crystal; symmetry; case; method; result
ordered In0.5Ga0.5P0.75Sb0.25; P3m1; germanium replacing phosphorus (Ge_P) (site 1 of 3), 1 out of 12; MACE-MPA-0 (machine-learned potential); substitution energy 0.97 eV
Y2GaSi2; Immm; (100) surface, 6.0 Å film; GGA-PBEsol; surface energy 1.48 J/m²